r2SCAN+rVV10 gives Tl5SbSe4 [C2/m] a Sb–Se nearest-neighbor distance of 2.86 Å and a Tl–Se nearest-neighbor distance of 2.94 Å.
r2SCAN+U predicts that PuOCl [P4/nmm, #129] has a Pu–O nearest-neighbor distance of 2.35 Å and a Pu–Cl nearest-neighbor distance of 3.12 Å.
DFT-r2SCAN predicts that Sr2Ni2Zn3 [C2/m, #12] has a Ni–Zn nearest-neighbor distance of 2.44 Å and a Sr–Ni nearest-neighbor distance of 2.93 Å.
DFT-r2SCAN gives CoPdSe4 [P21/c, #14] a shortest Se–Se distance of 2.39 Å, a Co–Se nearest-neighbor distance of 2.45 Å and a Pd–Se nearest-neighbor distance of 2.58 Å.